Simulation summary

r2SCAN+rVV10, for one domain at 0 K run on CuZn2GaTe4 in I-42m finished: size of the longitudinal piezoelectric coefficient d along c = 0.0 pC/N
r2SCAN+rVV10, for one domain at 0 K run on defect chalcopyrite manganese gallium selenide finished: size of the longitudinal piezoelectric coefficient d along c = 0.0 pC/N
r2SCAN+rVV10, for one domain at 0 K run on barium zinc fluoride (BaZnF₄) in Cmc2₁ finished: size of the longitudinal piezoelectric coefficient d along c = 10.8 pC/N
r2SCAN, for one domain at 0 K run on Mg₂GaPN₄ in Pmn2₁ finished: size of the longitudinal piezoelectric coefficient d along c = 5.5 pC/N
r2SCAN, for one domain at 0 K run on GaAlSb2 in R3m finished: size of the longitudinal piezoelectric coefficient d along c = 2.1 pC/N
r2SCAN+U, for one domain at 0 K run on Bi₂CuFeO₆ in R3 finished: size of the longitudinal piezoelectric coefficient d along c = 17.4 pC/N
r2SCAN, for one domain at 0 K run on LaYO3 in R3c finished: size of the longitudinal piezoelectric coefficient d along c = 9.8 pC/N
r2SCAN, for one domain at 0 K run on MgMnTe₂ in P4̄m2 finished: size of the longitudinal piezoelectric coefficient d along c = 0.0 pC/N
r2SCAN, for one domain at 0 K run on chalcopyrite CuGaTe2 in I-42d finished: size of the longitudinal piezoelectric coefficient d along c = 0.0 pC/N
r2SCAN, for one domain at 0 K run on InGaTeO6 in P321 finished: size of the longitudinal piezoelectric coefficient d along c = 0.0 pC/N
r2SCAN, for one domain at 0 K run on sphalerite (zinc sulphide) finished: size of the longitudinal piezoelectric coefficient d along c = 0.0 pC/N
r2SCAN+U, for one domain at 0 K run on brownmillerite Sr₂Fe₂O₅ in Ima2 finished: size of the longitudinal piezoelectric coefficient d along c = 3.5 pC/N
r2SCAN+rVV10, for one domain at 0 K run on Mg₄Se₃S in R3m finished: size of the longitudinal piezoelectric coefficient d along c = 5.6 pC/N
r2SCAN, for one domain at 0 K run on Li₂ZrWO₆ in R3 finished: size of the longitudinal piezoelectric coefficient d along c = 5.0 pC/N
r2SCAN, for one domain at 0 K run on Sr₃GeO₅ in I4cm finished: size of the longitudinal piezoelectric coefficient d along c = 17.8 pC/N
r2SCAN, for one domain at 0 K run on Gd3AlS6 in Cmc21 finished: size of the longitudinal piezoelectric coefficient d along c = 0.9 pC/N
r2SCAN, for one domain at 0 K run on Mg₃MnTe₄ in P4̄m2 finished: size of the longitudinal piezoelectric coefficient d along c = 0.0 pC/N
r2SCAN+U, for one domain at 0 K run on Ni₅ZrO₄(BO₃)₂ in Pmc2₁ finished: size of the longitudinal piezoelectric coefficient d along c = 1.7 pC/N
r2SCAN+rVV10, for one domain at 0 K run on Mg₅Te₄S in I4̄m2 finished: size of the longitudinal piezoelectric coefficient d along c = 0.0 pC/N
r2SCAN, for one domain at 0 K run on zinc-blende AlAs in F-43m finished: size of the longitudinal piezoelectric coefficient d along c = 0.0 pC/N
PBEsol, for one domain at 0 K run on wurtzite magnesium sulphide finished: size of the longitudinal piezoelectric coefficient d along c = 17.9 pC/N
r2SCAN, for one domain at 0 K run on Ga3SiCN3 in Pmn21 finished: size of the longitudinal piezoelectric coefficient d along c = 1.7 pC/N
r2SCAN+rVV10, for one domain at 0 K run on Ba₃Lu₄O₉ in R3 finished: size of the longitudinal piezoelectric coefficient d along c = 1.6 pC/N
r2SCAN+rVV10, for one domain at 0 K run on Mg₃CdTe₄ in P4̄3m finished: size of the longitudinal piezoelectric coefficient d along c = 0.0 pC/N